Simulation summary

optB88-vdW//rev-vdW-DF2 predicts that *Ta(CH<sub>3</sub>)<sub>3</sub>Cl<sub>2</sub> decomposition to *Ta(CH<sub>3</sub>)<sub>2</sub>Cl<sub>2</sub> + *CH<sub>3</sub> over the Si-terminated (10-12) facet of TaSi<sub>2</sub> already covered by 13.8 H adatoms per nm² (supercell area of 1.53 nm²) (remark: the same calculation in rev-vdW-DF2 missed its lab check on clean surfaces' barriers; the surface itself rearranges; it binds differently on the clean surface) has a coverage-induced shift of the transition-state energy from its clean-surface value, both relative to the gas phase of 1.07 eV.

rev-vdW-DF2 predicts that the reaction Ni(iPr-amd)2* → Ni(CH3CH(CH3)NC(CH3)NC(CH3)CH3)(iPr-amd)* + H* on Al/Ni-terminated NiAl(110) precovered with 8.5 H per nm² (1.64 nm² cell, iPr-amd: N,N'-diisopropylacetamidinate) (remark: this method missed its lab check on clean surfaces' barriers; the barrier may be far too high, as the path may not begin at the reactant's lowest pose; the surface itself rearranges; the clean surface was searched harder than the layer) has a coverage-induced shift of the transition-state energy from its clean-surface value, both relative to the gas phase of 0.14 eV.

r2SCAN+rVV10//rev-vdW-DF2 predicts that dissociation of adsorbed Si<sub>3</sub>H<sub>8</sub> into SiH<sub>3</sub>SiH<sub>2</sub>SiH<sub>2</sub>* and H* on Si-terminated MoSi<sub>2</sub>(112) (tetragonal phase) bearing 1.8 C<sub>6</sub>H<sub>6</sub> per nm² (supercell area of 1.65 nm²) (remark: the same calculation in rev-vdW-DF2 missed its lab check on clean surfaces' barriers; the clean surface's cell may differ in width) has a coverage-induced shift of the transition-state energy from its clean-surface value, both relative to the gas phase of 0.32 eV.

r2SCAN+rVV10//rev-vdW-DF2 predicts that MoF<sub>6</sub>* → MoF<sub>5</sub>* + F* on Cl-precovered, Si-terminated Mo<sub>3</sub>Si(110) (7.4 Cl/nm²) (supercell area of 1.35 nm²) (remark: the same calculation in rev-vdW-DF2 missed its lab check on clean surfaces' barriers; the layer rearranges into a higher form than its reference, and a lower one may exist; it binds differently on the clean surface) has a coverage-induced shift of the transition-state energy from its clean-surface value, both relative to the gas phase of 0.44 eV.

rev-vdW-DF2 gives the reaction Ir(cod)(Cp)* → Ir(Cp)* + cod* on Ir(111) precovered with 5.6 CO per nm² (1.61 nm² cell, cod: 1,5-cyclooctadiene) (remark: this method missed its lab check on clean surfaces' barriers; the barrier may be too high, as the path starts above the reactants' lowest state; DFT didn't follow the whole path; the clean surface's value is doubtful) a coverage-induced shift of the transition-state energy from its clean-surface value, both relative to the gas phase of 0.30 eV.

optB88-vdW//rev-vdW-DF2 gives the reaction (CH3)2NNH2* → N(CH3)2* + NH2* on Ru(0001) precovered with 1.3 dmbd per nm² (1.59 nm² cell, dmbd: 2,3-dimethylbutadiene) (remark: the same calculation in rev-vdW-DF2 missed its lab check on clean surfaces' barriers; the clean surface's cell may differ in width) a coverage-induced shift of the transition-state energy from its clean-surface value, both relative to the gas phase of 0.38 eV.

optB88-vdW//rev-vdW-DF2 predicts that H<sub>2</sub>O* → OH* + H* on Rh(211) at a MeCp precoverage of 1.7 nm⁻² (supercell area of 1.78 nm²) (remark: the same calculation in rev-vdW-DF2 missed its lab check on clean surfaces' barriers; the layer has a lower arrangement that the search missed; counts from the reactant's rearranged layer; the clean surface's cell may differ in width) has a coverage-induced shift of the transition-state energy from its clean-surface value, both relative to the gas phase of 0.04 eV.

optB88-vdW//rev-vdW-DF2 predicts that the reaction SiH3Cl* → SiH2Cl* + H* on Si-terminated MnP-type RhSi(011) (axes b < a < c) precovered with 4.4 PF3 per nm² (1.58 nm² cell) (remark: the same calculation in rev-vdW-DF2 missed its lab check on clean surfaces' barriers; it binds differently on the clean surface) has a coverage-induced shift of the transition-state energy from its clean-surface value, both relative to the gas phase of 0.28 eV.

rev-vdW-DF2 gives the reaction Co(iPr-amd)2* → Co(CH3CH(CH2)NC(CH3)NCH(CH3)CH3)(iPr-amd)* + H* on Co/Si-terminated CoSi(100) precovered with 3.8 I per nm² (1.56 nm² cell, iPr-amd: N,N'-diisopropylacetamidinate) (remark: this method missed its lab check on clean surfaces' barriers; the barrier may be too high, as the path starts above the reactants' lowest state; the search may have missed a lower arrangement of the layer; the clean surface was searched harder than the layer; it binds differently on the clean surface) a coverage-induced shift of the transition-state energy from its clean-surface value, both relative to the gas phase of 2.78 eV.

r2SCAN+rVV10//rev-vdW-DF2 predicts that the reaction Al(CH3)2Cl* → Al(CH3)Cl* + CH3* on Al-terminated γ-TiAl(110) precovered with 8.8 Cl per nm² (1.37 nm² cell) (remark: the same calculation in rev-vdW-DF2 missed its lab check on clean surfaces' barriers; the layer has a lower arrangement that the search missed; the barrier may be far too high, as the path may not begin at the reactant's lowest pose; the saddle has no imaginary mode on a rigid slab; the surface itself rearranges; counts from the reactant's rearranged layer; the top may be too high, as its layer is in a higher form than the reactant's; the search may have missed a lower arrangement of the layer; may include a further rebuilding of the surface; the layer is metastable; the saddle is mainly another motion than the bond's breaking; the slab's lower magnetic state isn't used; it binds differently on the clean surface) has a coverage-induced shift of the transition-state energy from its clean-surface value, both relative to the gas phase of 2.53 eV.

RPBE//rev-vdW-DF2 predicts that the reaction MoCp(CO)2* → Mo(CO)2* + (Cp)* on Mo(110) precovered with 11.4 O per nm² (1.75 nm² cell) (remark: the layer has a lower arrangement that the search missed; the barrier may be far too high, as the path may not begin at the reactant's lowest pose; the surface itself rearranges; the layer rearranges into a higher form than its reference, and a lower one may exist; the saddle is mainly another motion than the bond's breaking; the clean surface's cell may differ in width) has a coverage-induced shift of the transition-state energy from its clean-surface value, both relative to the gas phase of 2.76 eV.

optB88-vdW//rev-vdW-DF2 gives the reaction ScCp2Cl* → ScCp2* + Cl* on Al/Sc-terminated Al3Sc(111) precovered with 2.5 (Cp) per nm² (supercell area of 2.03 nm²) (remark: the same calculation in rev-vdW-DF2 missed its lab check on clean surfaces' barriers; the surface itself rearranges) a coverage-induced shift of the transition-state energy from its clean-surface value, both relative to the gas phase of 0.80 eV.